First-principles data

formula & space group & system & functional & remark & result \\
\hline
NiFe$_{5}$ & P4/mmm & uniaxial strain ε = -3% along [001] & rev-vdW-DF2 & not the ground state & density of states within about 0.2 eV of the Fermi level 0.987 states/eV per atom; spin polarisation near the Fermi level -30.63 %; largest spin moment on one atom 2.483 μB \\
NbBSe & R-3m & - & HSE06+D3(BJ) & - & density of states within about 0.2 eV of the Fermi level 0.171 states/eV per atom; shear modulus (Hill average) 79.63 GPa; Young's modulus (Hill average) 189.7 GPa; elastic constant C11 327.9 GPa; elastic constant C12 59.83 GPa; elastic constant C13 25.62 GPa \\
TaNb3N4 & Cmm2 & - & optPBE-vdW & - & density of states within about 0.2 eV of the Fermi level 0.092 states/eV per atom \\
W$_{3}$N$_{2}$ & R-3m & - & HSE & - & density of states within about 0.2 eV of the Fermi level 0.384 states/eV per atom \\
Al$_{3}$Ti$_{2}$Hf$_{2}$ & P6/mmm & - & SCAN & - & volume 17.6 Å³/atom \\
Sn$_{3}$InAgAu & Pmm2 & - & r²SCAN & - & density 8.610 g/cm³; mean distance to the nearest neighbour 2.891 Å; mean distance from In to its 4 nearest neighbours 2.890 Å; mean distance from Sn to its 4 nearest neighbours 2.898 Å \\
Rb2Ca2AsSb & P4mm & - & PET-MAD-S 1.6 (machine-learned potential) & - & volume 37.8 Å³/atom \\
SrBaO$_{4}$ & Cmmm & -0.5% biaxial strain parallel to (100) & LDA & - & volume 14.2 Å³/atom \\